Simulation summary

The point defect Ti_Bi in Li2YBiTe4 (No. 10) (substituted fraction x = 1/4) was studied in DD-RSH-CAM, where its theoretical widest band gap in the vicinity of the Fermi level equals 2.013 eV, its theoretical highest occupied to lowest unoccupied eigenvalue gap equals 2.013 eV, its net μ_spin per cell equals 1 μ_B and its largest single-site spin moment (m_max) equals 0.964 μ_B.
Within hybrid DFT (HSE06), the point defect Al_Hg in MgCd2HgTe4 (No. 121) (substituted fraction x = 1/4) is found to have a theoretical widest band gap in the vicinity of the Fermi level of 1.533 eV and a theoretical highest occupied to lowest unoccupied eigenvalue gap of 0.000 eV.
The neutral point defect V_F (site 5 of 6) in a sheet of CaSb2F12 (30 atoms per supercell) was studied in HISS, where its theoretical widest band gap in the vicinity of the Fermi level equals 3.323 eV, its theoretical highest occupied to lowest unoccupied eigenvalue gap equals 2.894 eV, its net μ_spin per cell equals 1 μ_B and its largest single-site spin moment (m_max) equals 0.172 μ_B.
Within DFT (r2SCAN), the point defect Y_Ca in CaCu3O4 (No. 65) (substituted fraction x = 1/4) (remark: doubtful: the moment doesn't fit the electron count, so bands are partly filled on this k-mesh) is found to have a theoretical widest band gap in the vicinity of the Fermi level of 0.241 eV and a theoretical highest occupied to lowest unoccupied eigenvalue gap of 0.000 eV.